Calculated properties

Formula, Space group, Method, Result
C4H8CrO5, C2/c, r2SCAN+U+rVV10, largest local spin moment inside an integration sphere 2.86 μ_B; relative energy of the lowest-lying non-altermagnetic spin structure (lowest altermagnet taken as zero) -255 meV per magnetic atom
ScPuBr4, P-1, r2SCAN+rVV10, largest local spin moment inside an integration sphere 5.33 μ_B
Fe2RuZnN, P4/mmm, r2SCAN meta-GGA, largest local spin moment inside an integration sphere 2.39 μ_B; relative energy of the lowest-lying non-altermagnetic spin structure (lowest altermagnet taken as zero) -187 meV per magnetic atom
CoFeF5, Immm, r2SCAN+U, largest local spin moment inside an integration sphere 4.02 μ_B
Mo2Si4O7(PO4)4, P-1, r2SCAN+U, largest local spin moment inside an integration sphere 0.44 μ_B
PbGd2F8, C2/m, r2SCAN meta-GGA, largest local spin moment inside an integration sphere 6.87 μ_B
Ti2MnCo, P4/mmm, r2SCAN meta-GGA, largest local spin moment inside an integration sphere 1.03 μ_B
Y4CoAt5, C2/m, r2SCAN+rVV10, largest local spin moment inside an integration sphere 0.87 μ_B